Calculated properties

| Crystal | Symmetry | Case | Theory | Remark | Result |
|---|---|---|---|---|---|
| LiFeN(100) | Pmn2$_{1}$ | 4.3 Å thick film | DFT (PBEsol) | doubtful | surface energy 1.88 J/m2 |
| CrIr$_{3}$(0001) | P6$_{3}$/mmc | 6.4 Å thick film | vdW-DF-C09 | doubtful | work function 5.22 eV |
| Ti$_{5}$Fe$_{4}$Ga(101) | P4/mmm | 8.6 Å thick film | r2SCAN meta-GGA | - | surface energy 2.76 J/m2 |
| Mn$_{3}$Se$_{4}$Te$_{2}$ | P3m1 | neutral manganese vacancy (site 2 of 3), 36 atoms/cell | r²SCAN+rVV10 | - | density of states within about 0.4 eV of the Fermi level 0.401 states/eV per atom; spin polarisation near the Fermi level 56.14 %; net spin moment of the cell 30.47 μB; largest spin moment on one atom 3.566 μB |
| Sr3Cu2In4 | C2/m | (110) surface, 17.2 Å film | vdW-DF3-opt2 | doubtful: the cells may differ in a second way, such as a distortion that only some of them made, so their differences needn't come from the stated change | density of states within about 0.2 eV of the Fermi level 0.674 states/eV per atom |
| MoP(110) | I4$_{1}$md | 4.5 Å thick film | BEEF-vdW | doubtful: it includes the strain energy of another functional's geometry | surface energy 2.00 J/m2 |
| AgBC$_{4}$N$_{4}$ | P$\bar{4}$3m | tellurium atom occupying a boron lattice site, 1 out of 4 | HSE06 hybrid DFT | - | substitution energy 6.25 eV |
| Hf$_{6}$CN$_{5}$ | P2/m | neutral nitrogen vacancy (site 1 of 3), supercell size: 24 atoms, reference: pure elements | DFT-LDA | doubtful: it includes the strain energy of another functional's geometry | formation energy 4.26 eV |